Calculated properties

HSE06 gives AlGaTa₂O₈ [Cm, #8] a computed bandgap energy of 5.68 eV.
r2SCAN predicts that Na₃TiF₇ [R3m, #160] has a cell volume per atom of 12.7 Å3/atom.
HISS gives In₂GaAl₂P₅ [R3m, #160] an electron effective mass of 0.34 mₑ.
r2SCAN+rVV10 predicts that VRuIrGa [F-43m] (at 4.5 GPa) has a net magnetization of 0.25 μB/atom.
vdW-DF2 predicts that MnP-type VS (+1% isotropic strain within the (001) plane) has an average DOS within approximately ±0.2 eV of the Fermi level of 0.761 states/eV per atom, a total energy per atom referenced to zero strain of 1.237 meV/atom and an average in-plane stress (tensile positive) of 1.826 GPa.
B1WC gives LiAlS₂ [R-3m, #166] a wavenumber of the lowest-lying optical phonon at the Brillouin zone centre (negative if imaginary) of -159.2 cm⁻¹.
MS-B86bl predicts that Ca2LaS3 [P-3m1] has a formation enthalpy of -2.12 eV/atom.
PBEsol gives Y4Au3Li [P4/mmm] (+2.4% biaxial strain in the (001) plane) (remark: without LO-TO splitting) a highest-frequency Γ mode without LO–TO splitting of 322 cm⁻¹.
PBEsol predicts that Ga₄C₂SSe [I-4, #82] (remark: doubtful: two programs disagree under PBEsol; without LO-TO splitting) has a highest-frequency Γ mode without LO–TO splitting of 691 cm⁻¹.
LDA predicts that Na4AuIBrCl [P2/m] (+0.8% uniaxial strain along [001]) has a total energy per atom referenced to zero strain of 0.127 meV/atom and a stress along the uniaxial loading direction (positive for tension) of 0.207 GPa.
OFR2 predicts that Ba2CuPtGe6 [Amm2] has an average DOS within approximately ±0.2 eV of the Fermi level of 0.326 states/eV per atom.
HSE06 predicts that Ag₈BC₃ [Pm-3m, #221] has a computed bandgap energy of 0.00 eV.
PBEsol predicts that ordered Zr₀.₂₅Ti₀.₇₅Cu [P4mm, #99] (using the ZrTi₃Au₄ cell parameters) (remark: doubtful) has an electron-phonon mass enhancement parameter λ of 0.388.
PBEsol+DMFT predicts that RbCrS2 [R3m] (+2% biaxial strain in the (10-10) plane, other dimensions held) has a maximum long-time d-shell magnetic moment in the paramagnetic phase of 3.178 μB and a max. d-shell μ_inst of 3.373 μB.
r2SCAN0 predicts that Cd₃SSeTe [Imm2, #44] (using the Hg₃SSeTe cell parameters) has a computed bandgap energy of 2.24 eV.
r2SCAN gives Fe₂C [I4/mcm, #140] a net magnetization of 1.48 μB/atom. Experiment gives Fe2C (ε) a saturation moment per atom of 1.15 μB.
PBEsol predicts that RuIrGeSi [Cmmm, #65] has an average DOS within approximately ±0.2 eV of the Fermi level of 0.470 states/eV per atom.
PBEsol gives Rb₂SnBrI₃ [Immm, #71] (using the Cs₂SnBrI₃ cell parameters) (remark: doubtful) an average ε∞ of 5.663 and a static refractive index n(0) averaged over directions of 2.380.
HSE06 predicts that Cd₂Zn₂S₃Se [R3m, #160] has a computed bandgap energy of 2.20 eV.
r2SCAN gives GaAl₃N₂Sb₂ [P3m1, #156] a ρ_calc of 4.853 g/cm3, a mean nearest-neighbour distance of 2.235 Å, a lattice parameter a of 3.122 Å and a mean distance between the antimony site and the 4 closest atoms of 3.033 Å.
r2SCAN predicts that B₃As₂Sb [I-4m2, #119] ([001], [110] shear strain component = +6.75%) has a total energy per atom referenced to zero strain of 28.90 meV/atom and a shear stress component of 9.069 GPa.
r2SCAN+D3(BJ) predicts that MgGeO3 [P21/m] (+3.6% biaxial strain in the (001) plane) has a wavenumber of the lowest-lying optical phonon at the Brillouin zone centre (negative if imaginary) of 87.72 cm⁻¹.
r2SCAN predicts that RuAuZn₂ [P4/mmm, #123] has a room-temperature resistivity of 6.4 micro-ohm cm.
r2SCAN gives ordered Mg₀.₅Cd₀.₅O [R3m, #160] (P = 4 GPa) a cell volume per atom of 13.5 Å3/atom.